{"formula": "wurtzite AlN", "sg": "P63mc", "case": "Li on Al's site next to interstitial H, charge +1, spin 1, about Cs symmetry, nucleus: Al with 4 N at 1.87 to 1.90 Å, 1.9 Å from the atom with the most spin, mean of 4 alike", "xc": "HSE06", "remark": "the ground state is unsure", "aluminum-27 nuclear quadrupole coupling eQV_zz/h [MHz]": 4.32, "η_Q": 0.67, "spin-up minus spin-down electron count in the atom's Voronoi cell [electrons]": -0.002, "N_s↑ − N_s↓ in the atom's PAW sphere [electrons]": -0.003, "p-orbital spin population in the atom's PAW sphere [electrons]": -0.005, "d contribution to the site's PAW-sphere spin magnetisation [electrons]": 0.004}